Computed values

Task: estimate the PBEsol+D3 result for a neutral phosphorus vacancy defect (Vac_{P}) (site 3 of 7) in monoclinic GaAl6P7 in Cm (42-atom cell, μi = μi(pure element)) (remark: doubtful: it includes the strain energy of another functional's geometry).
Answer: formation enthalpy 4.0 eV

Q: What does HSE06@PBE give for the (10-10) facet of hexagonal LiBaBi in P-62m (7.3 Å slab)?
A: The VBM depth below vacuum is 3.0 eV.

Q: What does GGA-PBEsol give for the (110) facet of zinc blende AlP (7.7 Å slab)?
A: The VBM depth below vacuum is 5.8 eV.

Q: What does DFT-LDA give for a neutral germanium-on-indium antisite (Ge_{In}) (site 2 of 3) in trigonal GeIn3SbSe7 in P3m1 (periodic cell with 36 atoms) (remark: doubtful)?
A: The total spin magnetic moment of the cell is 0.000 Bohr magnetons and the largest local magnetic moment (spin contribution) is 0.000 Bohr magnetons.

Task: estimate the DFT-LDA result for a neutral selenium vacancy defect (Vac_{Se}) (site 2 of 2) in monoclinic Ge4SSe2Te in Pm (periodic cell with 32 atoms).
Answer: theoretical widest DOS gap near the Fermi level EF 0.275 eV and theoretical E_LUMO − E_HOMO 0.275 eV

Q: What does Stillinger-Weber (force field) give for trigonal Cd3Zn3TeS2Se3 in P31m?
A: The atomic volume is 25 Å3/atom.

Task: estimate the SCAN result for the (11-20) facet of rhombohedral HgCdSeTe in R3m (6.8 Å slab).
Answer: VBM depth below vacuum 5.5 eV

Q: What does HSE give for the (11-20) surface of ZrSiC2 in R3m (4.9 Å film)?
A: The conduction band minimum below the vacuum level is 3.4 eV.